Simulation summary

C₁₄H₁₄ClN₃O [P1̄, no. 2] by r2SCAN+rVV10 => calculated minimum vertical gap between the valence and conduction bands 3.70 eV
Rb₂PtBrCl₃ [Amm2, no. 38] by HSE06 => calculated minimum vertical gap between the valence and conduction bands 3.24 eV, calculated fundamental gap including spin–orbit effects 3.03 eV, calculated direct band gap with SOC 3.03 eV
Li₂CoSi₂O₆ [Fdd2, no. 43] by HSE06 => calculated minimum vertical gap between the valence and conduction bands 5.13 eV
LaMgAl₁₁O₁₉ [P6₃mc, no. 186] by HSE06 => calculated minimum vertical gap between the valence and conduction bands 6.87 eV, calculated fundamental gap including spin–orbit effects 6.82 eV
Zn(HSeO₃)₂·4H₂O [C2/c, no. 15] by HSE06 => calculated minimum vertical gap between the valence and conduction bands 6.47 eV, calculated fundamental gap including spin–orbit effects 6.41 eV
MgGaCrO₄ [P4₁22, no. 91] by r2SCAN+U => calculated minimum vertical gap between the valence and conduction bands 3.52 eV
C₁₄H₁₂O₅S [P1̄, no. 2] by HSE06 => calculated minimum vertical gap between the valence and conduction bands 4.01 eV, calculated fundamental gap including spin–orbit effects 4.01 eV
CaIrBO₅ [P1̄, no. 2] by HSE06 => calculated minimum vertical gap between the valence and conduction bands 1.18 eV
Na(BF₄)₂ [C2/m, no. 12] by HSE06 => calculated minimum vertical gap between the valence and conduction bands 2.83 eV
CuReCl₆ [C2/m, no. 12] by HSE06 => calculated minimum vertical gap between the valence and conduction bands 1.50 eV
Mn₂VSe₃ [P2₁/m, no. 11] by HSE06 => calculated minimum vertical gap between the valence and conduction bands 1.26 eV
RbNaRuO₃ [C2/c, no. 15] by r²SCAN => calculated minimum vertical gap between the valence and conduction bands 0.92 eV
C₁₀H₁₀N₄O₂S₂ [P1̄, no. 2] by r2SCAN+rVV10 => calculated minimum vertical gap between the valence and conduction bands 3.13 eV
Nd6CdSi2S14 [P3] by HSE06 (remark: 4f levels left out) => calculated minimum vertical gap between the valence and conduction bands 2.76 eV
CuGaCr₄S₈ [F4̄3m, no. 216] by HSE06 => calculated minimum vertical gap between the valence and conduction bands 1.63 eV
Cs₂NaTaSe₄ [Fddd, no. 70] by r2SCAN+rVV10 => calculated minimum vertical gap between the valence and conduction bands 2.57 eV, calculated fundamental gap including spin–orbit effects 2.56 eV